Relaxed structures from a DFT study of Al on Si's site at the Si core of the 30° Shockley partial in SiC (F-43m)

They can include metastable forms and reference structures, such as a clean host or a free molecule. Learned potentials proposed many of the starting structures, and made any amorphous part.

The defect in the dipole's cell (AlC288Si287, net moment 1 μB), relaxed in r2SCAN:
576
Lattice="16.4965 -15.1155 0.7512 15.6266 15.1155 -0.6638 0 0 12.3218" pbc="T T T"
C 9.608 7.227 -0.27
Si 20.341 5.347 -0.162
C 20.322 7.225 -0.171
Si 11.405 7.851 -0.188
Si 22.092 7.86 -0.228
C 11.424 9.745 -0.169
Si 13.273 2.824 -0.088
Si 18.618 2.83 -0.072
C 13.224 4.71 -0.139
C 18.573 4.713 -0.119
Si 15.004 5.337 -0.119
C 14.987 7.223 -0.131
Si 16.767 7.85 -0.128
C 16.772 9.736 -0.105
Si 13.219 10.37 -0.11
Si 18.549 10.361 -0.124
C 18.57 12.246 -0.074
Si 11.668 0.299 0.044
Si 16.937 0.311 0.039
C 16.854 2.196 -0.048
C 13.268 12.262 -0.043
Si 15.069 12.897 -0.022
C 9.976 -0.363 0.116
C 15.176 -0.32 0.055
Si 9.989 -2.253 0.229
Si 20.635 -2.193 0.191
C 22.521 -5.336 0.322
C 24.328 -2.761 0.343
Si 8.253 -4.815 0.365
Si 24.316 -4.682 0.392
C 8.274 -2.995 0.359
C 6.463 -5.391 0.452
Si 4.707 -2.235 0.546
Si 26.176 -2.18 0.637
C 4.737 -0.338 0.657
Si 3.05 0.318 0.741
C 31.689 -0.323 0.839
C 26.413 -0.33 0.898
Si 29.936 0.316 0.885
C 3.239 2.209 0.911
Si 5.059 2.819 0.973
Si 26.53 2.908 1.127
C 5.099 4.712 1.058
C 26.558 4.78 1.163
Si 6.905 5.317 1.191
Si 8.708 7.87 1.244
C 7.37 -0.503 1.258
C 8.786 2.144 1.319
C 24.77 2.408 1.261
C 10.526 4.7 1.331
Si 22.997 5.388 1.29
C 22.984 7.256 1.296
Al 24.754 0.504 1.376
Si 10.566 2.808 1.387
Si 21.271 2.847 1.411
C 15.904 4.71 1.43
C 21.236 4.729 1.37
Si 12.315 5.333 1.384
Si 17.678 5.339 1.42
C 12.305 7.224 1.366
C 17.658 7.223 1.408
Si 19.433 7.85 1.38
Si 14.093 7.85 1.406
C 14.106 9.741 1.43
C 19.431 9.73 1.398
Si 15.893 10.368 1.445
C 14.181 2.194 1.477
C 19.516 2.204 1.474
Si 15.952 2.825 1.479
C 15.935 12.258 1.505
Si 17.721 12.893 1.494
C 12.525 -0.326 1.622
C 17.846 -0.319 1.593
C 23.053 -0.343 1.551
Si 9.002 0.268 1.572
Si 14.28 0.309 1.587
Si 19.601 0.318 1.567
C 14.407 -12.903 1.685
Si 16.189 -12.273 1.666
C 16.233 -10.383 1.728
Si 18.019 -9.756 1.741
Si 16.221 -4.719 1.74
C 16.173 -2.834 1.692
Si 12.61 -2.21 1.708
Si 17.943 -2.204 1.69
Si 12.697 -9.73 1.774
C 12.695 -7.851 1.795
C 18.031 -7.867 1.765
Si 14.468 -7.229 1.764
Si 19.819 -7.242 1.802
C 19.808 -5.353 1.785
C 14.447 -5.345 1.753
Si 10.888 -4.734 1.815
Si 21.594 -4.721 1.834
C 10.855 -2.853 1.781
C 21.551 -2.84 1.774
Si 7.359 -2.304 1.84
Si 23.329 -2.168 1.798
C 23.416 -7.889 1.922
Si 9.136 -7.246 1.895
C 9.125 -5.379 1.908
C 25.219 -5.335 1.968
Si 5.576 -4.764 2.007
C 5.59 -2.893 2.035
Si 27.025 -4.732 2.112
Si 5.799 0.273 2.112
C 27.065 -2.843 2.186
Si 28.882 -2.217 2.257
C 2.192 -0.327 2.274
Si 0.446 0.314 2.322
C 29.034 -0.322 2.41
Si 27.299 0.327 2.457
C 5.99 2.152 2.504
C 27.384 2.227 2.634
Si 25.662 5.386 2.725
Si 7.818 2.743 2.781
Si 23.893 2.938 2.811
C 7.814 4.662 2.768
C 23.877 4.797 2.821
Si 9.607 5.319 2.844
C 9.609 7.226 2.811
C 13.22 4.706 2.942
Si 20.343 5.349 2.917
C 14.988 7.223 2.949
C 20.324 7.23 2.909
Si 11.404 7.852 2.893
Si 22.094 7.868 2.852
C 11.421 9.748 2.913
C 11.484 2.183 2.97
C 16.856 2.197 3.031
C 22.162 2.225 2.951
Si 13.267 2.818 2.995
Si 18.619 2.831 3.007
C 18.574 4.715 2.96
Si 15.003 5.335 2.962
Si 16.769 7.851 2.953
C 16.778 9.739 2.975
Si 13.217 10.37 2.972
Si 18.559 10.366 2.956
C 13.26 12.262 3.041
C 18.602 12.257 3.005
C 15.191 -0.321 3.133
C 20.483 -0.312 3.141
Si 11.585 0.301 3.136
Si 16.945 0.311 3.117
Si 22.223 0.333 3.057
Si 15.058 12.896 3.059
C 17.062 -12.905 3.197
Si 13.533 -12.264 3.244
Si 18.858 -12.276 3.21
C 13.511 -2.841 3.247
Si 15.272 -2.206 3.22
C 9.792 -0.344 3.217
C 13.57 -10.374 3.299
C 18.906 -10.385 3.282
Si 20.702 -9.765 3.339
Si 15.349 -9.749 3.278
C 15.356 -7.861 3.301
Si 11.803 -7.235 3.347
Si 17.136 -7.236 3.302
C 11.786 -5.357 3.34
C 17.12 -5.348 3.29
Si 13.552 -4.723 3.294
Si 18.901 -4.722 3.307
C 18.852 -2.835 3.255
Si 9.945 -2.22 3.314
Si 20.627 -2.199 3.272
C 10.032 -7.865 3.408
C 20.721 -7.869 3.357
Si 22.516 -7.244 3.434
C 22.519 -5.337 3.403
C 24.32 -2.761 3.42
C 6.455 -5.374 3.533
Si 8.218 -4.736 3.452
Si 24.314 -4.686 3.471
C 8.18 -2.818 3.451
Si 4.769 -2.244 3.621
Si 26.162 -2.196 3.713
C 4.949 -0.35 3.712
Si 3.149 0.302 3.803
C 31.657 -0.323 3.924
C 26.367 -0.307 3.987
Si 29.909 0.319 3.974
C 3.263 2.197 3.985
Si 5.075 2.808 4.046
Si 24.73 0.531 4.092
C 5.105 4.707 4.131
Si 26.542 2.901 4.209
C 26.549 4.768 4.245
C 24.776 2.342 4.349
Si 6.907 5.316 4.268
Si 8.709 7.87 4.324
C 8.752 2.126 4.418
C 10.519 4.691 4.414
Si 22.992 5.392 4.373
C 12.303 7.22 4.446
C 22.982 7.258 4.376
Si 10.553 2.795 4.474
Si 21.265 2.847 4.491
C 15.904 4.709 4.51
C 21.233 4.73 4.45
Si 12.312 5.328 4.465
Si 17.678 5.338 4.5
C 17.658 7.221 4.489
Si 14.093 7.848 4.485
Si 19.432 7.848 4.461
C 14.107 9.739 4.508
C 19.429 9.727 4.482
Si 15.894 10.367 4.523
C 23.175 -0.285 4.642
Si 14.284 0.308 4.649
C 14.184 2.194 4.555
C 19.511 2.204 4.555
Si 15.953 2.824 4.558
C 15.937 12.258 4.578
Si 17.724 12.894 4.565
Si 16.182 -12.271 4.748
C 12.533 -0.329 4.67
C 17.834 -0.32 4.678
Si 19.584 0.318 4.654
C 14.397 -12.901 4.767
C 16.23 -10.381 4.809
Si 18.017 -9.752 4.822
C 18.032 -7.862 4.846
Si 14.465 -7.231 4.846
C 14.445 -5.348 4.836
Si 16.219 -4.721 4.822
C 10.856 -2.858 4.836
C 16.17 -2.836 4.775
Si 12.61 -2.213 4.775
Si 17.938 -2.205 4.772
Si 8.93 0.261 4.824
Si 12.694 -9.735 4.856
C 12.691 -7.855 4.878
Si 19.82 -7.238 4.883
C 19.813 -5.345 4.865
Si 10.888 -4.738 4.882
Si 21.601 -4.71 4.915
C 21.569 -2.815 4.853
Si 23.357 -2.158 4.889
C 23.417 -7.889 5.001
Si 9.135 -7.25 4.956
C 9.125 -5.383 4.954
C 25.218 -5.333 5.049
Si 5.573 -4.769 5.1
C 5.578 -2.902 5.148
Si 7.338 -2.297 5.101
Si 27.022 -4.726 5.193
C 27.054 -2.826 5.269
Si 28.874 -2.211 5.34
C 2.204 -0.324 5.317
Si 0.452 0.315 5.376
Si 5.723 0.289 5.365
C 28.991 -0.315 5.497
Si 27.239 0.346 5.582
C 5.958 2.176 5.602
C 7.342 -0.491 5.681
C 27.375 2.232 5.723
Si 25.656 5.387 5.808
Si 7.799 2.758 5.872
Si 23.885 2.915 5.906
C 7.809 4.671 5.85
C 23.878 4.781 5.892
Si 9.606 5.321 5.925
C 9.609 7.228 5.891
Si 22.091 7.86 5.933
C 11.501 2.184 6.048
C 22.156 2.225 6.028
C 13.224 4.709 6.021
C 18.572 4.713 6.042
Si 15.005 5.336 6.042
Si 20.34 5.347 5.998
C 14.988 7.222 6.029
C 20.321 7.225 5.99
Si 16.768 7.849 6.033
Si 11.405 7.853 5.972
C 11.423 9.75 5.989
Si 13.22 10.371 6.049
Si 18.549 10.361 6.036
Si 22.239 0.343 6.138
C 16.853 2.196 6.113
Si 13.273 2.824 6.073
Si 18.617 2.83 6.089
C 16.772 9.735 6.055
C 18.571 12.246 6.086
C 13.267 12.263 6.114
Si 15.068 12.897 6.136
C 15.174 -0.321 6.217
C 20.494 -0.307 6.2
Si 11.668 0.299 6.205
Si 16.934 0.31 6.2
C 17.065 -12.905 6.27
Si 13.53 -12.265 6.328
Si 18.862 -12.277 6.284
C 13.5 -2.837 6.329
C 18.855 -2.833 6.334
Si 15.265 -2.206 6.301
C 9.976 -0.364 6.277
C 13.567 -10.376 6.381
C 18.908 -10.385 6.357
Si 20.705 -9.769 6.415
Si 15.347 -9.75 6.359
C 15.355 -7.862 6.381
C 20.722 -7.87 6.436
Si 11.798 -7.232 6.428
Si 17.136 -7.235 6.383
C 11.776 -5.352 6.422
C 17.121 -5.348 6.37
Si 13.547 -4.721 6.375
Si 18.902 -4.72 6.388
Si 9.989 -2.253 6.39
Si 20.629 -2.192 6.35
C 10.023 -7.854 6.488
Si 22.516 -7.244 6.514
C 22.519 -5.336 6.484
Si 8.253 -4.816 6.526
C 8.274 -2.995 6.52
C 24.319 -2.765 6.504
C 6.463 -5.392 6.613
Si 24.314 -4.686 6.554
Si 4.707 -2.235 6.706
Si 26.148 -2.175 6.807
C 4.738 -0.338 6.816
Si 3.052 0.318 6.9
C 31.68 -0.322 6.993
Si 29.925 0.319 7.043
C 26.297 -0.283 7.095
C 3.239 2.21 7.071
Si 5.06 2.82 7.134
C 5.1 4.713 7.219
Si 26.523 2.897 7.294
C 26.545 4.766 7.326
C 7.37 -0.503 7.419
C 24.75 2.349 7.422
Si 6.905 5.318 7.352
Si 8.709 7.871 7.405
C 8.787 2.144 7.479
Si 10.567 2.808 7.548
C 10.526 4.7 7.492
C 21.235 4.729 7.531
Si 12.315 5.333 7.544
Si 22.993 5.39 7.451
C 12.305 7.224 7.525
C 22.983 7.256 7.456
Si 19.432 7.85 7.541
C 14.181 2.194 7.638
C 19.515 2.204 7.636
Si 15.952 2.825 7.64
Si 21.269 2.847 7.574
C 15.904 4.71 7.591
Si 17.678 5.339 7.581
C 17.658 7.223 7.569
Si 14.093 7.851 7.565
C 14.107 9.741 7.589
C 19.431 9.73 7.559
Si 15.893 10.368 7.605
C 23.086 -0.311 7.675
Si 9.002 0.268 7.733
Si 14.28 0.309 7.749
Si 19.597 0.319 7.728
C 15.935 12.259 7.663
Si 17.722 12.894 7.653
C 14.402 -12.902 7.844
Si 16.187 -12.272 7.826
C 12.525 -0.326 7.783
C 17.844 -0.319 7.755
Si 24.726 0.529 7.757
C 16.232 -10.382 7.888
Si 18.019 -9.756 7.902
Si 12.691 -9.736 7.937
C 18.032 -7.865 7.926
Si 14.465 -7.232 7.925
C 14.446 -5.348 7.914
C 19.811 -5.348 7.946
Si 16.22 -4.72 7.902
C 10.855 -2.853 7.942
C 16.172 -2.835 7.853
C 21.556 -2.825 7.934
Si 12.609 -2.211 7.869
Si 17.942 -2.204 7.852
C 12.691 -7.856 7.956
Si 19.82 -7.24 7.963
Si 10.888 -4.735 7.976
Si 21.598 -4.714 7.996
Si 7.36 -2.304 8.001
Si 23.334 -2.162 7.959
C 23.417 -7.887 8.083
Si 9.136 -7.248 8.056
C 9.124 -5.38 8.069
C 25.221 -5.332 8.129
Si 5.576 -4.763 8.168
C 5.59 -2.892 8.196
Si 27.027 -4.728 8.27
C 27.067 -2.833 8.34
Si 5.8 0.273 8.273
Si 28.886 -2.216 8.415
C 2.193 -0.327 8.431
Si 0.447 0.315 8.477
C 29.034 -0.322 8.562
Si 27.302 0.326 8.649
C 5.991 2.153 8.665
C 27.381 2.226 8.798
Si 7.818 2.743 8.942
C 7.814 4.662 8.929
Si 25.662 5.386 8.891
Si 23.892 2.95 8.995
C 23.877 4.802 8.978
Si 9.608 5.319 9.004
C 9.609 7.226 8.971
Si 22.094 7.87 9.012
C 11.484 2.183 9.131
C 22.165 2.225 9.114
C 13.22 4.706 9.102
C 18.574 4.715 9.122
Si 15.003 5.335 9.123
Si 20.342 5.35 9.079
C 14.987 7.223 9.11
C 20.323 7.23 9.07
Si 11.405 7.852 9.052
Si 16.769 7.851 9.114
C 11.423 9.747 9.069
C 16.777 9.74 9.135
Si 13.218 10.37 9.131
Si 18.559 10.366 9.116
Si 22.227 0.334 9.228
C 16.857 2.197 9.192
Si 13.267 2.818 9.156
Si 18.619 2.831 9.17
C 13.265 12.262 9.197
C 18.601 12.258 9.165
Si 15.062 12.897 9.217
C 15.192 -0.321 9.294
C 20.49 -0.31 9.296
Si 11.585 0.301 9.297
Si 16.945 0.311 9.28
C 17.063 -12.904 9.355
Si 13.532 -12.264 9.406
Si 18.859 -12.275 9.369
C 18.907 -10.384 9.442
Si 15.348 -9.749 9.439
C 13.511 -2.841 9.408
C 18.855 -2.833 9.417
Si 15.272 -2.206 9.381
Si 20.631 -2.196 9.436
C 9.792 -0.344 9.378
C 13.569 -10.375 9.46
Si 20.703 -9.764 9.499
C 15.355 -7.861 9.461
C 20.722 -7.866 9.517
Si 11.803 -7.235 9.509
Si 17.137 -7.235 9.463
C 11.786 -5.357 9.501
C 17.121 -5.347 9.451
Si 13.552 -4.723 9.455
Si 18.902 -4.72 9.469
Si 9.944 -2.22 9.475
C 10.032 -7.865 9.569
Si 22.518 -7.24 9.595
C 22.523 -5.331 9.563
Si 8.218 -4.735 9.612
Si 24.319 -4.679 9.632
C 8.18 -2.818 9.612
C 24.333 -2.75 9.578
C 6.455 -5.372 9.693
Si 4.768 -2.244 9.782
Si 26.185 -2.188 9.886
C 4.949 -0.35 9.873
Si 3.148 0.302 9.963
C 31.667 -0.323 10.078
Si 29.924 0.319 10.13
Si 24.785 0.529 10.13
C 3.263 2.197 10.145
C 26.434 -0.319 10.189
Si 5.074 2.809 10.207
C 5.106 4.707 10.292
Si 26.544 2.903 10.381
C 26.553 4.772 10.408
Si 6.907 5.317 10.428
C 24.786 2.346 10.51
Si 22.992 5.397 10.534
C 22.981 7.262 10.534
Si 8.709 7.871 10.484
C 8.752 2.126 10.579
Si 10.553 2.795 10.635
C 10.519 4.691 10.575
C 21.234 4.73 10.611
Si 12.311 5.328 10.625
C 12.303 7.221 10.606
C 17.657 7.222 10.65
Si 14.092 7.849 10.646
Si 19.432 7.849 10.622
C 19.428 9.728 10.643
C 14.184 2.194 10.716
C 19.514 2.205 10.716
Si 15.953 2.825 10.719
Si 21.27 2.847 10.658
C 15.904 4.71 10.671
Si 17.678 5.339 10.661
C 14.106 9.74 10.669
Si 15.893 10.368 10.684
C 15.936 12.259 10.739
Si 17.724 12.895 10.726
C 12.533 -0.328 10.831
C 17.838 -0.319 10.838
C 23.209 -0.271 10.79
Si 14.284 0.308 10.81
Si 19.591 0.32 10.816
C 14.402 -12.9 10.924
Si 16.185 -12.269 10.907
C 16.172 -2.834 10.936
Si 12.61 -2.213 10.936
Si 17.941 -2.204 10.934
C 16.232 -10.379 10.969
Si 18.018 -9.751 10.982
Si 12.696 -9.733 11.019
C 12.693 -7.853 11.039
C 18.033 -7.861 11.006
Si 14.467 -7.23 11.007
Si 19.822 -7.236 11.044
C 14.447 -5.346 10.997
C 19.816 -5.342 11.026
Si 10.889 -4.737 11.043
Si 16.22 -4.72 10.984
C 10.856 -2.858 10.997
C 21.577 -2.81 11.014
Si 23.369 -2.145 11.048
Si 8.93 0.261 10.985
Si 9.136 -7.248 11.117
C 9.126 -5.382 11.114
Si 21.606 -4.706 11.076
C 23.417 -7.888 11.161
C 25.22 -5.333 11.209
Si 5.573 -4.769 11.261
C 5.577 -2.901 11.309
Si 7.337 -2.297 11.262
Si 27.027 -4.733 11.353
C 27.07 -2.846 11.428
Si 28.886 -2.211 11.5
C 2.205 -0.324 11.478
Si 0.454 0.315 11.537
Si 5.722 0.289 11.527
C 29.04 -0.317 11.652
Si 27.292 0.329 11.739
C 7.342 -0.49 11.843
C 5.957 2.176 11.763
C 27.391 2.23 11.883
Si 7.798 2.758 12.033
C 7.808 4.671 12.011
C 23.879 4.792 12.047
Si 25.659 5.393 11.97
Si 23.901 2.923 12.068
Si 9.605 5.321 12.086
C 11.501 2.184 12.209
C 22.165 2.227 12.192
Si 22.259 0.341 12.304
C 17.066 -12.905 12.43
Si 18.862 -12.277 12.445
C 20.503 -0.306 12.359
Si 13.535 -12.264 12.489
C 13.573 -10.374 12.541
C 18.909 -10.385 12.517
Si 15.35 -9.748 12.52
C 15.358 -7.86 12.542
Si 17.138 -7.235 12.544
C 17.123 -5.347 12.531
Si 13.548 -4.72 12.536
Si 18.903 -4.72 12.549
C 13.501 -2.836 12.489
C 18.858 -2.832 12.495
Si 15.266 -2.205 12.462
Si 20.705 -9.769 12.576
C 20.723 -7.871 12.596
C 10.024 -7.849 12.649
Si 11.799 -7.229 12.59
C 11.778 -5.349 12.583
Si 22.517 -7.244 12.674
